When W on Hf's site next to interstitial O in monoclinic HfO2 in P21/c (charge -1, spin 1/2, about C1 symmetry, nucleus: O with 1 W at 2.05 Å, 2 Hf at 2.06 to 2.09 Å and 1 O at 2.33 Å, 2.05 Å from the atom with the most spin) is calculated with DD-PBE0 on HSE06 geometries, the isotropic hyperfine parameter a for ¹⁷O is -0.98 MHz, the ¹⁷O dipolar hyperfine coupling T (A∥ = a<sub>iso</sub> + 2T) is -3.62 MHz and the N↑ − N↓ in the atom's Voronoi cell is 0.018 electrons.
When C on O's site next to Hf on Al's site in α-Al2O3 in R-3c (charge 0, spin 1/2, about C1 symmetry, nucleus: O with 4 Al at 1.85 to 2.01 Å, 2.67 Å from the atom with the most spin) is calculated with r2SCAN on HSE06 geometries (remark: in a test radical the isotropic part was over 25% off the all-electron value), the isotropic hyperfine parameter a for ¹⁷O is -14.4 MHz and the ¹⁷O dipolar hyperfine coupling T (A∥ = a<sub>iso</sub> + 2T) is -5.61 MHz.
When the lanthanum-titanium pair (La<sub>Zr</sub>–Ti<sub>Zr</sub>) in monoclinic zirconium dioxide (charge 0, spin 1/2, about C1 symmetry, nucleus: O with 3 Zr at 2.06 to 2.14 Å, 2.68 Å from the atom with the most spin) is calculated with PBEsol on HSE06 geometries (remark: a lower, rearranged state exists), the isotropic hyperfine parameter a for ¹⁷O is -4.08 MHz, the ¹⁷O dipolar hyperfine coupling T (A∥ = a<sub>iso</sub> + 2T) is -6.23 MHz and the N↑ − N↓ in the atom's Voronoi cell is 0.038 electrons.